DFT results

Formula & Symmetry & Theory & Magnetization M [μB/atom] \\
\hline
Bi2CuSbO4(TeO3)2 & P-1 & r2SCAN & 0.00 \\
Nb$_{2}$InC & P$\bar{3}$m1, no. 164 & r2SCAN & 0.00 \\
GeNb$_{2}$Te$_{4}$ & C2/m, no. 12 & r²SCAN+rVV10 & 0.00 \\
MgZr$_{16}$CdC$_{8}$Te$_{6}$ & Pm, no. 6 & r2SCAN & 0.00 \\
Al$_{3}$AsS$_{3}$ & Pmn2$_{1}$, no. 31 & r²SCAN+rVV10 & 0.00 \\
Sr$_{2}$Pb$_{2}$Ti$_{3}$O$_{10}$ & Imm2, no. 44 & r2SCAN & 0.00 \\
Y$_{19}$Hf$_{2}$N$_{23}$ & P4/mmm, no. 123 & r2SCAN & 0.00 \\
Ga$_{3}$AsTe$_{2}$Se & Pmm2, no. 25 & r²SCAN+rVV10 & 0.00 \\